At the revPBE0 level, CaH2S2 (space group #164) shows a calculated E_gap of 5.39 eV. At the optB88-vdW level, C7H5Br2NO2 (space group #2) (uniaxial strain ε = -1% along [001]) shows a directionally averaged hole effective mass (harmonic mean) of 2.928 m₀.